DFT results

We ran rev-vdW-DF2 on the band of the O-H stretch of OH bonded to Si (one mode per cell) at the reacting site after the step O-SiMe3* + SiH2Cl2 → O-SiH2Cl* + SiMe3Cl (earlier: SiMe3(NMe2) binds at O-H and loses NMe2 as HNMe2) on α-cristobalite SiO2(101) with a single-silanol density of 4.9 nm⁻² (1.6 nm² supercell) (remark: the product may have lower forms) and found that its mean length of the bonds involved in the stretch is 0.971 Å.